Computed values

| Formula | System | Method | Remark | Quadrupole coupling C_Q of ¹¹⁵In [MHz] |
|---|---|---|---|---|
| InGaZnO4 (amorphous, low density, 5.24 g/cm³) | In atom (bonded to 5 O at 2.05 to 2.28 Å), undefected host, quenched structure no. 3 | r2SCAN with semicore states | such values missed their lab check, which had only other elements; a learned potential made the glass | 235 |